Calculated properties

Calculations on Fe2Mo3O12 (space group Pbcn) with r²SCAN+U+rVV10 yield a magnetization M of 0.00 μB/atom.

Calculations on β-Ag3VO4 with r²SCAN+rVV10 yield a magnetization M of 0.00 μB/atom.